Computed values

With PBEsol on HSE06 geometries, we obtain for zinc incorporated on the aluminum sublattice complexed with nitrogen incorporated on the oxygen sublattice in α-Al2O3 in R-3c, no. 167 (charge -1, spin 1/2, about C1 symmetry, nucleus: Zn with 5 O at 1.94 to 2.19 Å and 1 N at 2.20 Å, part of the defect, 2.2 Å from the atom with the most spin) (remark: the isotropic part lacks core polarization) an isotropic part of the zinc-67 hyperfine coupling of 4.80 MHz and a ⁶⁷Zn anisotropic hyperfine constant b (A∥ = a + 2b) of 7.84 MHz.